DFT results

H-passivated 4H-SiC(0001) surface with bilayer steps, reaction H(g) + H* → H2(g) (abstraction by a radical) at a surface C atom at a step's edge, 2.62 nm² cell | transition-state theory on ωB97M-V//r2SCAN+rVV10 with a CCSD(T) cluster correction (remark: r2SCAN+rVV10 missed its lab check on barriers) | log10 r (r in s⁻¹ per free site), from the gas phase at 1 Torr and 1100 °C 4.1 | log10 r (r in s⁻¹ per free site), from the gas phase at 1 Torr and 1350 °C 4.4 | log10 r (r in s⁻¹ per free site), from the gas phase at 1 Torr and 1600 °C 4.5
H-precovered Si(001)-(2×1), reaction site excepted, with one P atom as the nearest non-bonded top-layer neighbour of like type, reaction SiHCl3(g) → SiHCl2* + Cl* (dissociative adsorption) at the two atoms of one dimer (bare Si and bare Si), no H on P, 2.36 nm² cell | transition-state theory on rev-vdW-DF2//r2SCAN+rVV10 (remark: r2SCAN+rVV10 missed its lab check on barriers) | log10 r (r in s⁻¹ per free site), from the gas phase at 1 Torr and 400 °C 2.0 | log10 r (r in s⁻¹ per free site), from the gas phase at 1 Torr and 600 °C 1.9 | log10 r (r in s⁻¹ per free site), from the gas phase at 1 Torr and 800 °C 1.9 | log10 r (r in s⁻¹ per free site), from the gas phase at 1 Torr and 1000 °C 1.9 | log10 of the surface reaction rate constant in s⁻¹, starting from the adsorbed state, at 400 °C 10.4 | log10 of the surface reaction rate constant in s⁻¹, starting from the adsorbed state, at 600 °C 10.7